LDA against the same structure gives BaMg2P2 [I4/mmm] (compare: structure) a LDA energy relative to the lower-energy structure reported for its trial of 30 meV per atom.